r2SCAN+rVV10 run on TlKTe in No. 62 finished: ΔEf = -0.78 eV/atom
DFT (r2SCAN) run on OsRuReB6 in No. 164 finished: ΔEf = -0.35 eV/atom
DFT (r2SCAN) run on TaZr2B6 in No. 191 finished: ΔEf = -0.95 eV/atom
DFT (r2SCAN) run on Fe2BaS3 in No. 26 finished: ΔEf = -1.24 eV/atom
r2SCAN+U run on TiAlBO5 in No. 58 finished: ΔEf = -3.10 eV/atom
r2SCAN+rVV10 run on Ga3GeTe2 in No. 160 finished: ΔEf = -0.21 eV/atom
DFT (r2SCAN) run on Zn2Ge2Sb3As in No. 5 finished: ΔEf = -0.09 eV/atom
DFT (r2SCAN) run on wurtzite-kesterite ZnAg2SiS4 finished: ΔEf = -0.61 eV/atom
DFT (r2SCAN) run on SnHfO4 in No. 15 finished: ΔEf = -2.76 eV/atom
r2SCAN+rVV10 run on BaSi2PN5 in P212121 finished: ΔEf = -1.29 eV/atom
DFT (r2SCAN) run on RbCuF3 in I4/mcm finished: ΔEf = -2.38 eV/atom
r2SCAN+rVV10 run on hafnium dichloride in No. 194 finished: ΔEf = -1.87 eV/atom